r2SCAN predicts that an O vacancy with 2 N in place of 2 O beside it near the interface of Al2O3 on GaN(0001) (0.8 Å into the amorphous Al2O3 from interface 1, the Ga face, (0001), of GaN against Al2O3) (remark: one site in one model; one charge is only metastable; the defect moves or rebonds away from this site; includes a wider rearrangement of the stack; its depth differs with its charge; the same calculation in HSE06 missed its lab check) has a (0/-1) charge transition level above the VBM of GaN of 4.79 eV and a (0/-2) charge transition level above the VBM of GaN of 3.39 eV.

r²SCAN+rVV10 gives hexagonal WS2 (P6_3/mmc, hexagonal) (polytype 2H, shear plane (0001), shear direction [2-1-10], other σij = 0) a ΔV/V0 at shear strain γ = 1.4% of 0.0 %, a ΔV/V0 at shear strain γ = 3.5% of 0.3 %, a ΔV/V0 at shear strain γ = 5.2% of 0.6 %, a ΔV/V0 at shear strain γ = 6.1% of 0.8 %, a ΔV/V0 at shear strain γ = 7% of 1.0 % and a ΔV/V0 at shear strain γ = 7.9% of 1.2 %.

HSE06 on r²SCAN geometries gives an O atom (bonded to 3 Ga at 1.85 to 1.95 Å) (the lower in coupling of 2 such) in a-Ga-Zn-O (cation ratio Ga:Zn = 5:1) (quenched structure 8, no defects) (remark: such values missed their lab check; a learned potential made the glass) a C_Q (e²qQ/h) of ¹⁷O of 5.28 MHz.

r2SCAN predicts that an In atom (bonded to 5 O; 3.99 Å from the defect) at an O vacancy with one H 2.5 Å away (charge -1; as H on metal; the missing O was bonded to 3 In; the metals nearest to the vacant site are In at 1.7 Å, In at 2.0 Å, In at 2.5 Å, In at 3.3 Å and In at 4.0 Å) in amorphous In2O3 (remark: such values missed their lab check, which had only other elements; a learned potential made the glass; it may ionize in a larger cell; metals trap two of the electrons, and in HSE06 such forms are almost never as stable as charge +1) has a ¹¹⁵In quadrupole coupling C_Q (eQV_zz/h) of 117 MHz and an EFG asymmetry parameter η of 0.63.

r²SCAN with HSE06 band edges predicts that K on the B site in c-BN (at the chemical-potential limit giving the lowest formation energy, Δμ(K) = 0 eV, Δμ(B) = -1.6 eV (elemental references)) (remark: not converged with the cell's size; not checked against measurements) has a defect formation energy of the +2 charge state for EF at the valence band edge of 12.67 eV, a defect formation energy of the +1 charge state for EF at the valence band edge of 13.72 eV, a defect formation energy of the 0 charge state for EF at the valence band edge of 15.63 eV and a defect formation energy of the -2 charge state for EF at the valence band edge of 21.37 eV.

r²SCAN+rVV10 predicts that a lone Mn ad-atom on Nb(110) has a d_min(adatom–Nb) at the saddle point of the lowest-energy hopping path of 2.65 Å, a vertical distance above the clean surface's outermost atom at the saddle of the minimum-barrier hop of 2.12 Å, a Bader charge at the transition state of the lowest-barrier hop of 0.00 e and an adatom local spin magnetic moment, magnitude, by Hirshfeld analysis at the saddle of the minimum-barrier hop of 4.48 μB.

binary-encounter-Bethe (BEB) theory on G0W0 levels//ωB97X-D3(BJ) gives gaseous AlPhCl2 (name: dichloro(phenyl)aluminium) (remark: this method missed its lab check) a peak electron-impact total ionization cross section (TICS) of 23.2 Å².

ωB97M(2) with measured sublimation enthalpies and rev-vdW-DF2's formation energy of the solid predicts that the reaction TiF4(g) + 11/4 Si3H8(g) → TiSi2(s) + 1/2 SiF2(g) + 3 SiH3F(g) + H2(g) + 11/4 SiH4(g) (remark: the same calculation in ωB97M-V missed its lab check) has a ΔHr at 298 K of -1.82 eV.

r²SCAN+rVV10 gives a t-Hf0.5Zr0.5O2 (112) slab in vacuum (P42/nmc, 7 cation layers) (3.6 x 3.6 x 5.2 Å reference cell for hkl, interleaved Hf and Zr planes, uncovered surfaces) (remark: the same calculation in HSE06 missed its lab check; it may have no barrier to the lower form; only metastable; the k-mesh can miss a band edge) an E_vac − E_VBM(bulk) on the side with the higher vacuum level of 7.24 eV and an ionisation potential from the bulk valence band maximum at the lower-vacuum-level face of 7.11 eV.

r2SCAN gives Ag on Cd's site next to a vacancy of Te in zinc-blende CdTe (F-43m) (charge +1, atom: Ag with 3 Te at 2.71 Å, part of the defect) a QTAIM atomic charge of Ag in the ground state of 0.12 e.

rev-vdW-DF2 gives the reaction Ru(CH2CHCHCH2)(PhEt)* → Ru(CH2CHCCH2)(PhEt)* + H* on Ru(10-15) precovered with 5.9 CO per nm² (1.69 nm² cell, PhEt: ethylbenzene) (remark: this method missed its lab check on clean surfaces' barriers) a change in transition-state energy from the clean surface, with both energies relative to the gas of 0.54 eV.

DD-PBE0 on HSE06 geometries gives the C–Nb complex (C(O)–Nb(Zr)) in monoclinic ZrO2 (P2_1/c, monoclinic) (charge 0, spin 1/2, on the O site with 4 Zr at a mean 2.21 Å, about C1 symmetry, nucleus: Nb with 6 O at 1.94 to 2.33 Å and 1 C at 2.01 Å, part of the defect, 2.01 Å from the atom with the most spin) (remark: not checked against measurements; this charge is never the stable one) a ⁹³Nb NQCC of 95.7 MHz.